Computed values

With LDA (VWN), we obtain for Na2InBiCl6 in No. 146 a CBM effective mass of 1.56 m0. With r2SCAN+D3(BJ), we obtain for Bi2Se in No. 164 ([11-20]–[1-100] shear strain: +0.75%) (remark: doubtful: the k-mesh, or the interpolation on it, may be too coarse) an energy difference ΔE with respect to the unstrained lattice of 0.157 meV/atom and a tangential stress of 0.213 GPa.